Calculations on Nb3Co3Ni5 [No. 8] with LDA (remark: doubtful: it includes the strain energy of another functional's geometry) yield an E_mix (ref. Nb3Co8 and Nb3Ni8, both C2/m) of 6.605 meV atom⁻¹.